rhombohedral perovskite AlLaO₃, Pᵢ defect by HSE06 hybrid DFT -> distance from the P atom to its nearest neighbour, O (charge +5) 1.51 Å, distance from the P atom to its nearest neighbour, O (charge +3) 1.57 Å, distance from the P atom to its nearest neighbour, O (charge +1) 1.73 Å, distance from the P atom to its nearest neighbour, O (charge -1) 1.64 Å